The S_O defect (site 2 of 5) in Y₂VO₅ (C2/c, No. 15) (1 in 20) was studied in DFT-HSE06, where its a equals 14.95 Å, its unit-cell parameter b equals 7.020 Å, its c lattice constant equals 10.44 Å, its average distance from the dopant atom to the nearest neighboring atom equals 2.202 Å and its per-atom volume change ΔV/V_0 equals 3.264 %. The Pb_In defect in InAl₂As₃ (Cc, No. 9) (1 in 8) was studied in DFT-r2SCAN, where its a equals 7.131 Å, its unit-cell parameter b equals 12.41 Å, its c lattice constant equals 7.118 Å, its mean distance between the dopant and its 4 nearest neighbours equals 2.782 Å and its per-atom volume change ΔV/V_0 equals 0.882 %. Cu₂PSe₄ (I4̄2m, No. 121) was studied in DFT-r2SCAN, where its a equals 5.668 Å and its c lattice constant equals 9.809 Å. The Bi_Te defect in ordered GaTe₀.₂₅S₀.₇₅ (Cm, No. 8) (1 in 4) was studied in r²SCAN+D3(BJ), where its a equals 16.52 Å, its unit-cell parameter b equals 3.646 Å, its c lattice constant equals 6.462 Å, its mean distance between the dopant and its 3 nearest neighbours equals 2.718 Å and its per-atom volume change ΔV/V_0 equals 0.261 %. Within DFT-r2SCAN, the S_As defect in K₄Na₂AsBi (P6̄m2, No. 187) (1 in 4) is found to have an a of 5.540 Å, a c lattice constant of 10.86 Å, a mean distance between the dopant and its 11 nearest neighbours of 3.528 Å and a per-atom volume change ΔV/V_0 of 0.606 %. The Si_As defect in rock-salt indium(III) arsenide (Fm3̄m, No. 225) (3.7% Si) was studied in DFT-r2SCAN, where its a equals 5.680 Å and its per-atom volume change ΔV/V_0 equals -0.102 %. The Cd_W defect in strontium tungstate (C2/c, No. 15) (1 in 4) was studied in DFT-r2SCAN, where its a equals 7.809 Å, its unit-cell parameter b equals 12.15 Å, its c lattice constant equals 5.587 Å, its mean distance between the dopant and its 4 nearest neighbours equals 2.177 Å and its per-atom volume change ΔV/V_0 equals 2.701 %. ordered MoSSe₀.₅Te₀.₅ (Cm, No. 8) was studied in HSE06+D3, where its a equals 27.26 Å, its unit-cell parameter b equals 3.252 Å, its c lattice constant equals 5.598 Å, its mass density equals 6.318 g/cm3, its nearest-neighbor distance averaged over all atoms equals 2.452 Å and its conventional unit cell angle β equals 101.4 degrees.